DFT results

Q: What does LDA give for InGa5P4As2 (P3m1)?
A: The average electron effective mass is 0.07 m_0.

Q: What does r²SCAN give for RbZnP (P63/mmc) (remark: doubtful)?
A: The average electron effective mass is 0.18 m_0.

Task: estimate the r2SCAN+D3(BJ) result for trigonal Zn₂SCl₂ (P3̄m1, no. 164).
Answer: average electron effective mass 0.37 m_0

Q: What does mTASK give for YAgSe2 (P-3m1)?
A: The average electron effective mass is 0.63 m_0.

Task: estimate the r2SCAN+D3(BJ) result for rhombohedral ZnAs₂Te (R3m, no. 160) (remark: doubtful).
Answer: average electron effective mass 0.22 m_0

Task: estimate the r²SCAN result for rhombohedral SrAsH (R3m, no. 160).
Answer: average electron effective mass 0.38 m_0

Task: estimate the SCAN result for trigonal SrGe₂S₃ (P3̄m1, no. 164).
Answer: average electron effective mass 0.26 m_0

Task: estimate the r2SCAN+rVV10 result for monoclinic Al₆SbAs₅ (Cm, no. 8) (remark: doubtful: the gap is so narrow that the bands may be inverted).
Answer: average electron effective mass 0.19 m_0

Task: estimate the PBEsol result for orthorhombic Ba₂TiPbO₆ (Amm2, no. 38) (remark: doubtful: two programs disagree under PBEsol).
Answer: average electron effective mass 0.56 m_0

Q: What does HSE06 give for monoclinic IrSnS (P2₁/c, no. 14)?
A: The average electron effective mass is 1.88 m_0.

Task: estimate the r²SCAN result for orthorhombic Al₃NPAs (Imm2, no. 44).
Answer: average electron effective mass 0.22 m_0

Q: What does PBEsol give for Cs2Mg2PAs (P4mm)?
A: The average electron effective mass is 0.40 m_0.

Q: What does r²SCAN give for tetragonal Rb₅AgO₂Te (P4/mmm, no. 123)?
A: The average electron effective mass is 0.60 m_0.

Q: What does HSE06 give for rhombohedral CdBe₃STe₃ (R3m, no. 160) (remark: doubtful)?
A: The average electron effective mass is 0.28 m_0.

Task: estimate the PBEsol result for wolframite-type magnesium molybdate.
Answer: average electron effective mass 1.78 m_0

Task: estimate the vdW-DF result for Mg3Pb2HgS6 (P3m1) (remark: doubtful).
Answer: average electron effective mass 0.31 m_0

Task: estimate the N12 result for monoclinic CsLiCdO₂ (C2/m, no. 12).
Answer: average electron effective mass 0.34 m_0

Task: estimate the LDA result for trigonal LaPtI (P3̄m1, no. 164).
Answer: average electron effective mass 1.16 m_0

Q: What does r²SCAN give for tetragonal LiNa₂BN₂ (I4/mmm, no. 139)?
A: The average electron effective mass is 0.49 m_0.

Q: What does r²SCAN give for tetragonal YScV₂O₈ (I4̄, no. 82)?
A: The average electron effective mass is 2.21 m_0.

Task: estimate the r2SCAN+rVV10 result for C2BrNO (P-1).
Answer: average electron effective mass 4.44 m_0

Task: estimate the PBEsol result for cubic Mg₄InNbO₈ (F4̄3m, no. 216).
Answer: average electron effective mass 0.35 m_0

Q: What does PBEsol+D3(BJ) give for trigonal SrMg₂S₃ (P3̄m1, no. 164)?
A: The average electron effective mass is 0.44 m_0.

Q: What does TASK give for rhombohedral RbBaF₃ (R3c, no. 161)?
A: The average electron effective mass is 0.57 m_0.

Q: What does TASK give for monoclinic AgAl₂S₃I (Cm, no. 8)?
A: The average electron effective mass is 0.32 m_0.

Task: estimate the WC result for monoclinic SnHg₂TeSSe (P2₁, no. 4).
Answer: average electron effective mass 0.37 m_0

Task: estimate the TPSS result for tetragonal AlB₄N₅ (I4̄m2, no. 119).
Answer: average electron effective mass 0.49 m_0

Q: What does HLE17 give for Au3NbTe4 (P-43m)?
A: The average electron effective mass is 1.17 m_0.

Q: What does r2SCAN+SOC give for triclinic NaAuHPS₄ (P1, no. 1) (remark: doubtful)?
A: The average electron effective mass is 1.26 m_0.

Q: What does TASK give for Ag2HgSiTe4 (Pmn21)?
A: The average electron effective mass is 0.11 m_0.

Q: What does r2SCAN+rVV10 give for orthorhombic Sr₅CaAs₄P₂ (Amm2, no. 38)?
A: The average electron effective mass is 0.22 m_0.

Task: estimate the r²SCAN result for Cd6SSe4Te (P3m1).
Answer: average electron effective mass 0.10 m_0